## Ga-Zn-O in the amorphous phase (Ga:Zn at. ratio 1:2), O atom (neighbours Ga at 1.82 Å (which has 4 O), Ga at 1.84 Å (4 O), Zn at 1.96 Å (3 O); 2.49 Å from the defect) at an O vacancy with one H 2.9 Å away (charge 0; as H on metal; the missing O was bonded to 1 Ga and 3 Zn; the metals nearest to the vacant site are Zn at 1.7 Å, Zn at 1.9 Å, Ga at 3.4 Å, Zn at 3.4 Å and Ga at 3.6 Å)
LAK on r²SCAN geometries results
remark: a learned potential made the glass; this form is never the stable one in HSE06
local s spin magnetization inside the PAW sphere: 0.005 electrons
p-electron spin moment of the atom within its PAW sphere: 0.030 electrons

## In-Zn-O in the amorphous phase (In:Zn at. ratio 1:5), O atom (neighbours Zn at 1.87 Å (which has 5 O), Zn at 1.94 Å (4 O), In at 2.19 Å (5 O), In at 2.32 Å (4 O); 4.29 Å from the defect) at an O vacancy holding one H (charge 0; as H on metal; the missing O was bonded to 2 In and 1 Zn; nearest metals Zn at 2.0 Å, In at 2.1 Å, In at 2.6 Å, Zn at 2.8 Å and Zn at 3.0 Å)
LAK on r²SCAN geometries results
remark: a learned potential made the glass; it may ionize in a larger cell; this form is never the stable one in HSE06
local s spin magnetization inside the PAW sphere: 0.005 electrons
p-electron spin moment of the atom within its PAW sphere: 0.046 electrons

## amorphous 3:2:1 indium-gallium-zinc oxide, In atom (neighbours O at 2.06, 2.17, 2.19, 2.26, 2.28 and 2.34 Å; nearest metal Zn at 3.19 Å; 4.65 Å from the defect) at an O vacancy with one H 3.3 Å away (charge 0; as H on metal; the missing O was bonded to 1 Ga and 3 Zn; the metals nearest to the vacant site are Ga at 1.7 Å, In at 1.9 Å, Zn at 2.2 Å, Ga at 3.3 Å and In at 3.8 Å)
HSE06 on r²SCAN geometries results
remark: a learned potential made the glass; this form is never the stable one in HSE06
local s spin magnetization inside the PAW sphere: 0.002 electrons
p-electron spin moment of the atom within its PAW sphere: 0.002 electrons
l = 2 spin population in the atom's PAW augmentation sphere: 0.001 electrons

## amorphous In-Zn oxide (In:Zn = 5:1), O atom (neighbours In at 2.06 Å (which has 4 O), In at 2.12 Å (5 O), In at 2.15 Å (6 O); 2.56 Å from the defect) at an O vacancy with one H 2.3 Å away (charge 0; as H on metal; the missing O was bonded to 3 In; the metals nearest to the vacant site are In at 1.9 Å, In at 2.1 Å, In at 2.2 Å, In at 2.9 Å and In at 3.3 Å)
LAK on r²SCAN geometries results
remark: a learned potential made the glass; it may ionize in a larger cell; this form is never the stable one in HSE06
local s spin magnetization inside the PAW sphere: 0.008 electrons
p-electron spin moment of the atom within its PAW sphere: 0.083 electrons

## amorphous InGaZnO4 of low density (5.24 g/cm³), In atom (neighbours O at 2.06, 2.07, 2.17, 2.18, 2.32 and 2.42 Å; nearest metal Zn at 2.97 Å; 7.2 Å from the defect) at an O vacancy holding one H (charge 0; as H on metal; the missing O was bonded to 2 Ga and 1 Zn; nearest metals Ga at 1.7 Å, Zn at 2.0 Å, Ga at 2.3 Å, Zn at 3.0 Å and Zn at 3.4 Å)
LAK on r²SCAN geometries results
remark: a learned potential made the glass; it may ionize in a larger cell; this form is never the stable one in HSE06
local s spin magnetization inside the PAW sphere: 0.002 electrons
p-electron spin moment of the atom within its PAW sphere: 0.001 electrons
l = 2 spin population in the atom's PAW augmentation sphere: 0.000 electrons

## In-Ga-O in the amorphous phase (In:Ga at. ratio 1:5), O atom (neighbours Ga at 1.89 Å (which has 3 O), Ga at 1.90 Å (4 O), Ga at 1.92 Å (4 O); 2.17 Å from the defect) at an O vacancy holding one H (charge 0; as H on metal; the missing O was bonded to 1 In and 2 Ga; nearest metals Ga at 1.7 Å, In at 1.9 Å, Ga at 2.3 Å, Ga at 3.3 Å and In at 3.4 Å)
LAK on r²SCAN geometries results
remark: a learned potential made the glass; this form is never the stable one in HSE06
local s spin magnetization inside the PAW sphere: 0.009 electrons
p-electron spin moment of the atom within its PAW sphere: 0.050 electrons

## amorphous Ga-Zn oxide (Ga:Zn = 2:1), Zn atom (neighbours O at 1.92, 2.07, 2.08 and 2.11 Å; nearest metal Zn at 2.86 Å; 4.23 Å from the defect) at an O vacancy holding one H (charge 0; as H on metal; the missing O was bonded to 2 Ga and 1 Zn; nearest metals Zn at 1.7 Å, Ga at 2.1 Å, Ga at 2.5 Å, Ga at 3.0 Å and Ga at 3.2 Å)
LAK on r²SCAN geometries results
remark: a learned potential made the glass; it may ionize in a larger cell; this form is never the stable one in HSE06
local s spin magnetization inside the PAW sphere: 0.001 electrons
p-electron spin moment of the atom within its PAW sphere: 0.000 electrons
l = 2 spin population in the atom's PAW augmentation sphere: 0.000 electrons

## amorphous Ga-Zn oxide (Ga:Zn = 1:5), Ga atom (neighbours O at 1.86, 1.91 and 1.93 Å; nearest metal Zn at 3.02 Å; 1.8 Å from the defect) with the most spin in its sphere at an O vacancy holding one H (charge 0; as H on metal; the missing O was bonded to 1 Ga and 2 Zn; nearest metals Ga at 1.8 Å, Zn at 1.9 Å, Zn at 1.9 Å, Zn at 3.2 Å and Zn at 3.3 Å)
HSE06 on r²SCAN geometries results
remark: a learned potential made the glass; it may ionize in a larger cell; this form is never the stable one in HSE06
local s spin magnetization inside the PAW sphere: 0.182 electrons
p-electron spin moment of the atom within its PAW sphere: 0.111 electrons
l = 2 spin population in the atom's PAW augmentation sphere: 0.002 electrons

## In-Ga-O in the amorphous phase (In:Ga at. ratio 1:2), O atom (neighbours Ga at 1.86 Å (which has 3 O), Ga at 1.86 Å (5 O), In at 2.17 Å (5 O); 2.96 Å from the defect) at an O vacancy with one H 2.5 Å away (charge 0; as H on metal; the missing O was bonded to 1 In and 3 Ga; the metals nearest to the vacant site are Ga at 1.8 Å, Ga at 2.0 Å, Ga at 2.3 Å, In at 2.6 Å and Ga at 3.2 Å)
HSE06 on r²SCAN geometries results
remark: a learned potential made the glass; this form is never the stable one in HSE06
local s spin magnetization inside the PAW sphere: 0.005 electrons
p-electron spin moment of the atom within its PAW sphere: 0.033 electrons

## amorphous In-Zn oxide (In:Zn = 1:1), H atom (neighbours In at 1.83 Å (which has 4 O), In at 2.13 Å (5 O); nearest O at 2.83 and 2.86 Å) at an O vacancy holding one H (charge 0; as H on metal; the missing O was bonded to 3 In; nearest metals In at 2.0 Å, In at 2.3 Å, Zn at 2.8 Å, In at 2.8 Å and Zn at 3.2 Å)
DFT-r2SCAN results
remark: a learned potential made the glass; it may ionize in a larger cell; this form is never the stable one in HSE06
local s spin magnetization inside the PAW sphere: 0.009 electrons

## amorphous 5:1:6 indium-gallium-zinc oxide, In atom (neighbours O at 2.06, 2.10, 2.16, 2.23 and 2.37 Å; nearest metal Zn at 3.14 Å; 4.61 Å from the defect) at an O vacancy (charge +1; the missing O was bonded to 2 In and 2 Zn; nearest metals Zn at 2.1 Å, In at 2.1 Å, Zn at 2.2 Å, In at 2.3 Å and Ga at 3.7 Å)
DFT-r2SCAN results
remark: a learned potential made the glass; the structure isn't a minimum in HSE06; it may ionize in a larger cell; this form is never the stable one in HSE06
local s spin magnetization inside the PAW sphere: 0.005 electrons
p-electron spin moment of the atom within its PAW sphere: 0.001 electrons
l = 2 spin population in the atom's PAW augmentation sphere: 0.000 electrons

## In-Zn-O in the amorphous phase (In:Zn at. ratio 2:1), Zn atom (neighbours O at 1.87, 1.94 and 2.00 Å; nearest metal In at 2.96 Å; 2.36 Å from the defect) at an O vacancy with one H 2.7 Å away (charge 0; as H on metal; the missing O was bonded to 3 In; the metals nearest to the vacant site are In at 1.7 Å, Zn at 2.4 Å, In at 2.5 Å, Zn at 2.5 Å and Zn at 3.2 Å)
LAK on r²SCAN geometries results
remark: a learned potential made the glass; the structure isn't a minimum in HSE06; it may ionize in a larger cell; this form is never the stable one in HSE06
local s spin magnetization inside the PAW sphere: -0.004 electrons
p-electron spin moment of the atom within its PAW sphere: 0.009 electrons
l = 2 spin population in the atom's PAW augmentation sphere: 0.019 electrons

## amorphous In-Ga-Zn oxide (In:Ga:Zn = 1:3:6), Ga atom (neighbours O at 1.86, 1.89 and 1.91 Å; H at 2.09 Å; nearest metal Zn at 3.07 Å; 2.09 Å from the defect) with the most spin in its sphere at an O vacancy holding one H (charge 0; as H on metal; the missing O was bonded to 2 Ga and 2 Zn; nearest metals Ga at 1.8 Å, Ga at 2.1 Å, Zn at 2.5 Å, Zn at 2.9 Å and Zn at 2.9 Å)
DFT-r2SCAN results
remark: a learned potential made the glass; this form is never the stable one in HSE06
local s spin magnetization inside the PAW sphere: 0.076 electrons
p-electron spin moment of the atom within its PAW sphere: 0.079 electrons
l = 2 spin population in the atom's PAW augmentation sphere: 0.007 electrons

## Ga-Zn-O in the amorphous phase (Ga:Zn at. ratio 5:1), Ga atom (neighbours O at 1.82, 1.86 and 1.87 Å; nearest metal Ga at 3.13 Å; 1.76 Å from the defect) with the most spin in its sphere at an O vacancy with one H 2.3 Å away (charge 0; as H on metal; the missing O was bonded to 3 Ga; the metals nearest to the vacant site are Ga at 1.8 Å, Ga at 2.0 Å, Ga at 2.2 Å, Ga at 3.1 Å and Zn at 3.4 Å)
LAK on r²SCAN geometries results
remark: a learned potential made the glass; this form is never the stable one in HSE06
local s spin magnetization inside the PAW sphere: 0.103 electrons
p-electron spin moment of the atom within its PAW sphere: 0.116 electrons
l = 2 spin population in the atom's PAW augmentation sphere: 0.004 electrons

## Ga-Zn-O in the amorphous phase (Ga:Zn at. ratio 1:1), Zn atom (neighbours O at 1.93, 1.98, 2.05 and 2.12 Å; nearest metal Zn at 2.60 Å; 4.77 Å from the defect) at an O vacancy holding one H (charge 0; as H on metal; the missing O was bonded to 1 Ga and 2 Zn; nearest metals Ga at 1.7 Å, Zn at 2.0 Å, Zn at 2.1 Å, Ga at 2.9 Å and Zn at 3.3 Å)
LAK on r²SCAN geometries results
remark: a learned potential made the glass; it may ionize in a larger cell; this form is never the stable one in HSE06
local s spin magnetization inside the PAW sphere: 0.005 electrons
p-electron spin moment of the atom within its PAW sphere: 0.002 electrons
l = 2 spin population in the atom's PAW augmentation sphere: 0.000 electrons

## amorphous 1:2:1 indium-gallium-zinc oxide, O atom (neighbours Ga at 1.91 Å (which has 5 O), Ga at 2.14 Å (3 O), In at 2.16 Å (5 O), In at 2.26 Å (5 O); 3.78 Å from the defect) at an O vacancy holding one H (charge 0; as H on metal; the missing O was bonded to 2 Ga and 1 Zn; nearest metals Ga at 1.7 Å, Ga at 1.9 Å, Zn at 2.6 Å, Ga at 3.0 Å and Ga at 3.2 Å)
DFT-r2SCAN results
remark: a learned potential made the glass; it may ionize in a larger cell; this form is never the stable one in HSE06
local s spin magnetization inside the PAW sphere: 0.008 electrons
p-electron spin moment of the atom within its PAW sphere: 0.038 electrons

## amorphous In-Ga-Zn oxide (In:Ga:Zn = 2:1:1), In atom (neighbours O at 2.10, 2.17, 2.19, 2.25, 2.31 and 2.32 Å; nearest metal Ga at 3.24 Å; 5.18 Å from the defect) at an O vacancy holding one H (charge 0; as H on metal; the missing O was bonded to 1 In, 1 Ga and 1 Zn; nearest metals Ga at 1.7 Å, Zn at 1.9 Å, In at 2.5 Å, In at 3.7 Å and In at 3.9 Å)
HSE06 on r²SCAN geometries results
remark: a learned potential made the glass; it may ionize in a larger cell; this form is never the stable one in HSE06
local s spin magnetization inside the PAW sphere: 0.006 electrons
p-electron spin moment of the atom within its PAW sphere: 0.003 electrons
l = 2 spin population in the atom's PAW augmentation sphere: 0.002 electrons

## amorphous 1:1:2 indium-gallium-zinc oxide, Zn atom (neighbours O at 1.90 and 1.95 Å; nearest metal Ga at 2.82 Å; 1.78 Å from the defect) at an O vacancy with one H 3.4 Å away (charge 0; as H on metal; the missing O was bonded to 1 Ga and 3 Zn; the metals nearest to the vacant site are Zn at 1.8 Å, Ga at 1.8 Å, Zn at 2.9 Å, Zn at 3.4 Å and Zn at 3.4 Å)
HSE06 on r²SCAN geometries results
remark: a learned potential made the glass; this form is never the stable one in HSE06
local s spin magnetization inside the PAW sphere: 0.063 electrons
p-electron spin moment of the atom within its PAW sphere: 0.057 electrons
l = 2 spin population in the atom's PAW augmentation sphere: 0.014 electrons

## amorphous In-Ga-Zn oxide (In:Ga:Zn = 2:3:1), O atom (neighbours Ga at 1.85 Å (which has 4 O), In at 2.09 Å (5 O), In at 2.21 Å (5 O); 2.16 Å from the defect) at an O vacancy (charge +1; the missing O was bonded to 1 In and 2 Ga; nearest metals Ga at 1.8 Å, In at 2.0 Å, Ga at 2.2 Å, Zn at 3.0 Å and In at 3.2 Å)
DFT-r2SCAN results
remark: a learned potential made the glass; this form is never the stable one in HSE06
local s spin magnetization inside the PAW sphere: 0.006 electrons
p-electron spin moment of the atom within its PAW sphere: 0.060 electrons

## Ga2O3 (amorphous), Ga atom (neighbours O at 1.86, 1.88, 1.89 and 1.92 Å; nearest metal Ga at 2.99 Å; 3.99 Å from the defect) at an O vacancy with one H 3.0 Å away (charge 0; as H on metal; the missing O was bonded to 3 Ga; the metals nearest to the vacant site are Ga at 1.2 Å, Ga at 1.8 Å, Ga at 2.5 Å, Ga at 3.1 Å and Ga at 3.2 Å)
LAK on r²SCAN geometries results
remark: a learned potential made the glass; this form is never the stable one in HSE06
local s spin magnetization inside the PAW sphere: 0.002 electrons
p-electron spin moment of the atom within its PAW sphere: 0.002 electrons
l = 2 spin population in the atom's PAW augmentation sphere: 0.001 electrons

## In-Ga-O in the amorphous phase (In:Ga at. ratio 2:1), In atom (neighbours O at 2.13, 2.13, 2.16, 2.16, 2.29 and 2.43 Å; nearest metal Ga at 3.02 Å; 3.85 Å from the defect) at an O vacancy (charge +1; the missing O was bonded to 2 In and 1 Ga; nearest metals In at 2.0 Å, Ga at 2.0 Å, In at 2.0 Å, In at 3.5 Å and In at 3.9 Å)
LAK on r²SCAN geometries results
remark: a learned potential made the glass; the structure isn't a minimum in HSE06; it may ionize in a larger cell; this form is never the stable one in HSE06
local s spin magnetization inside the PAW sphere: 0.003 electrons
p-electron spin moment of the atom within its PAW sphere: 0.000 electrons
l = 2 spin population in the atom's PAW augmentation sphere: 0.001 electrons

## amorphous In-Ga-Zn oxide (In:Ga:Zn = 4:2:3), In atom (neighbours O at 2.13, 2.17, 2.17, 2.18 and 2.26 Å; H at 2.13 Å; nearest metal In at 2.92 Å; 2.03 Å from the defect) at an O vacancy holding one H (charge 0; as H on metal; the missing O was bonded to 3 In; nearest metals In at 2.0 Å, In at 2.0 Å, In at 2.3 Å, Zn at 2.8 Å and Zn at 3.0 Å)
LAK on r²SCAN geometries results
remark: a learned potential made the glass; it may ionize in a larger cell; this form is never the stable one in HSE06
local s spin magnetization inside the PAW sphere: 0.003 electrons
p-electron spin moment of the atom within its PAW sphere: 0.005 electrons
l = 2 spin population in the atom's PAW augmentation sphere: 0.004 electrons

## amorphous In-Ga-Zn oxide (In:Ga:Zn = 2:1:2), In atom (neighbours O at 2.06, 2.13, 2.16, 2.17 and 2.25 Å; nearest metal Zn at 3.05 Å; 5.23 Å from the defect) at an O vacancy holding one H (charge 0; as H on metal; the missing O was bonded to 2 Ga and 1 Zn; nearest metals Ga at 1.7 Å, Zn at 1.9 Å, Ga at 2.3 Å, Zn at 3.0 Å and In at 3.4 Å)
DFT-r2SCAN results
remark: a learned potential made the glass; it may ionize in a larger cell; this form is never the stable one in HSE06
local s spin magnetization inside the PAW sphere: 0.006 electrons
p-electron spin moment of the atom within its PAW sphere: 0.000 electrons
l = 2 spin population in the atom's PAW augmentation sphere: 0.000 electrons

## In-Ga-O in the amorphous phase (In:Ga at. ratio 3:1), In atom (neighbours O at 2.11, 2.14, 2.16 and 2.21 Å; nearest metal In at 2.90 Å; 2.14 Å from the defect) with the most spin in its sphere at an O vacancy with one H 3.4 Å away (charge 0; as H on metal; the missing O was bonded to 2 In and 1 Ga; the metals nearest to the vacant site are In at 2.0 Å, In at 2.1 Å, In at 3.4 Å, In at 3.5 Å and In at 3.7 Å)
LAK on r²SCAN geometries results
remark: a learned potential made the glass; this form is never the stable one in HSE06
local s spin magnetization inside the PAW sphere: 0.089 electrons
p-electron spin moment of the atom within its PAW sphere: 0.071 electrons
l = 2 spin population in the atom's PAW augmentation sphere: 0.006 electrons

## amorphous In-Ga-Zn oxide (In:Ga:Zn = 1:3:2), O atom (neighbours Ga at 1.83 Å (which has 4 O), Zn at 1.97 Å (4 O), In at 2.10 Å (4 O); 3.11 Å from the defect) at an O vacancy holding one H (charge 0; as H on metal; the missing O was bonded to 1 In and 2 Ga; nearest metals Ga at 1.8 Å, Ga at 2.0 Å, In at 2.4 Å, Zn at 3.3 Å and In at 3.6 Å)
HSE06 on r²SCAN geometries results
remark: a learned potential made the glass; this form is never the stable one in HSE06
local s spin magnetization inside the PAW sphere: 0.008 electrons
p-electron spin moment of the atom within its PAW sphere: 0.062 electrons

## amorphous In-Ga-Zn oxide (In:Ga:Zn = 3:1:2), Ga atom (neighbours O at 1.85, 1.86 and 1.88 Å; nearest metal Ga at 3.09 Å; 1.72 Å from the defect) with the most spin in its sphere at an O vacancy with one H 2.2 Å away (charge 0; as H on metal; the missing O was bonded to 2 In and 1 Ga; the metals nearest to the vacant site are Ga at 1.7 Å, In at 2.0 Å, In at 2.4 Å, Ga at 3.4 Å and Zn at 3.5 Å)
LAK on r²SCAN geometries results
remark: a learned potential made the glass; this form is never the stable one in HSE06
local s spin magnetization inside the PAW sphere: 0.121 electrons
p-electron spin moment of the atom within its PAW sphere: 0.111 electrons
l = 2 spin population in the atom's PAW augmentation sphere: 0.002 electrons

## amorphous In-Ga oxide (In:Ga = 1:1), H atom (neighbours Ga at 1.64 Å (which has 4 O), In at 2.14 Å (5 O); nearest O at 2.49 and 2.56 Å) at an O vacancy with one H 3.2 Å away (charge 0; as H on metal; the missing O was bonded to 1 In and 2 Ga; the metals nearest to the vacant site are In at 1.6 Å, Ga at 2.0 Å, Ga at 2.7 Å, Ga at 3.5 Å and In at 3.7 Å)
HSE06 on r²SCAN geometries results
remark: a learned potential made the glass; this form is never the stable one in HSE06
local s spin magnetization inside the PAW sphere: 0.003 electrons

## amorphous 1:4:1 indium-gallium-zinc oxide, Ga atom (neighbours O at 1.86, 1.93, 1.94, 2.04 and 2.26 Å; H at 1.85 Å; nearest metal Zn at 2.84 Å; 1.85 Å from the defect) at an O vacancy holding one H (charge 0; as H on metal; the missing O was bonded to 2 Ga; nearest metals Ga at 1.7 Å, Ga at 2.1 Å, Ga at 2.7 Å, Zn at 2.8 Å and Zn at 3.1 Å)
DFT-r2SCAN results
remark: a learned potential made the glass; it may ionize in a larger cell; this form is never the stable one in HSE06
local s spin magnetization inside the PAW sphere: 0.016 electrons
p-electron spin moment of the atom within its PAW sphere: 0.021 electrons
l = 2 spin population in the atom's PAW augmentation sphere: 0.009 electrons

## In-Zn-O in the amorphous phase (In:Zn at. ratio 1:3), Zn atom (neighbours O at 1.88, 1.90 and 1.96 Å; nearest metal Zn at 2.58 Å; 2.14 Å from the defect) with the most spin in its sphere at an O vacancy holding one H (charge 0; as H on metal; the missing O was bonded to 1 In and 3 Zn; nearest metals Zn at 1.6 Å, In at 2.1 Å, Zn at 2.1 Å, Zn at 2.1 Å and Zn at 3.1 Å)
HSE06 on r²SCAN geometries results
remark: a learned potential made the glass; it may ionize in a larger cell; this form is never the stable one in HSE06
local s spin magnetization inside the PAW sphere: 0.034 electrons
p-electron spin moment of the atom within its PAW sphere: 0.049 electrons
l = 2 spin population in the atom's PAW augmentation sphere: 0.010 electrons